We ran RPBE on a single ruthenium atom on the (100) face of copper (remark: the same calculation in r2SCAN+rVV10 missed its lab check on metal adatoms) and found that its adatom binding energy relative to the free atom (negative = bound) is -3.184 eV.